First-principles data

* adsorbed Co monomer on N-modified Pt(111) (¼ ML N): r2SCAN+rVV10 (remark: the added element's arrangement is assumed) distance to the nearest N atom (at the easiest hop's saddle) 1.77 Å, height above the clean surface's outermost atom (at the easiest hop's saddle) 0.82 Å, Bader charge (at the easiest hop's saddle) 0.79 e, magnitude of its Hirshfeld spin moment (at the easiest hop's saddle) 2.06 μB